Computed values

compound	case	method	remark	equilibrium charge state for E<sub>F</sub> = E<sub>VBM</sub> of 4H-SiC [e]	stable charge q for a Fermi energy at the 4H-SiC conduction-band edge [e]
near-interface Si dangling-bond defect (three C neighbors) in the polar-face SiO<sub>2</sub>/4H-SiC stack after substitution of As for the undercoordinated atom	0.8 Å inside 4H-SiC from interface 1, SiO<sub>2</sub>/4H-SiC on the (0001) Si face	hybrid DFT (HSE06)	one site in one model; shallow levels aren't counted	1	0.00